Calculated properties

DFT (r2SCAN) run on cubic STO in Pm-3m, Ca at the Ti position, on 1 of 8 sublattice sites (remark: doubtful: the cell's symmetry or starting geometry may have kept it from a lower structure) finished: mean distance from the doped site to its 6 nearest neighbours = 2.131 Å
DFT (PBEsol) run on Ti2TaSi6 in C222, (001) surface, 6.5 Å film finished: surface energy = 2.23 J/m²
DFT (r2SCAN) run on Sc2NO in C2/c, (001) facet, 4.4 Å thick finished: theoretical band gap = 0.00 eV
TM run on Zr4NbN4 in I4/m, neutral Zr interstitial, 36 atoms/cell finished: density of states within about 0.4 eV of the Fermi level = 0.372 states/eV per atom
DFT (PBEsol) run on wolframite indium tantalate in P2/c, Y at the Ta position, on 1 of 4 sublattice sites (remark: doubtful: two programs disagree under PBEsol) finished: substitution energy = 4.14 eV
DFT (r2SCAN) run on W3Mo13 in Amm2, neutral Mo-site vacancy (site 3 of 7), 32 atoms/cell (remark: doubtful) finished: density of states within about 0.4 eV of the Fermi level = 0.549 states/eV per atom
DFT (r2SCAN) run on In2SnBi2 in C2/m, Al at the Sn position, 25% Al-doped (remark: doubtful) finished: density of states within about 0.4 eV of the Fermi level = 0.435 states/eV per atom
DFT (r2SCAN) run on WSnS3Te in Imm2, (010) facet, 8.7 Å thick finished: electron affinity = 4.57 eV
TM run on Au6AgIn3 in P21/m (remark: doubtful: it includes the strain energy of another functional's geometry) finished: formation energy = -0.09 eV per atom
BEEF-vdW run on Ti5Ga2N3 in R-3m, neutral Ti-site vacancy (site 2 of 3), 40 atoms/cell finished: density of states within about 0.4 eV of the Fermi level = 0.464 states/eV per atom
DFT (r2SCAN) run on Ta3WC2N2 in Pmm2 finished: density of states within about 0.4 eV of the Fermi level = 0.375 states/eV per atom
DFT (PBEsol) run on FeCoMn4 in P21/m (remark: doubtful) finished: mean distance from Fe to its 12 nearest neighbours = 2.452 Å
BLYP run on FeRu4Co4Ni in P4/m (remark: doubtful: it includes the strain energy of another functional's geometry) finished: energy of mixing from Fe5Co4Ni and Ru5Co4Ni in the P4/m structure = 68.17 meV/atom
DFT (PBEsol) run on Ga3PSb2 in R3, In substituting for Ga (site 3 of 4), 1 in 24 finished: theoretical gap between filled and empty levels = 0.000 eV
HSE12s run on MgCu2Zn4 in I4/mmm, (101) facet, 7.7 Å thick (remark: doubtful: it includes the strain energy of another functional's geometry) finished: surface energy = 1.07 J/m²
DFT (LDA) run on VSeSH in Pm (remark: doubtful: it includes the strain energy of another functional's geometry) finished: formation energy = -0.75 eV per atom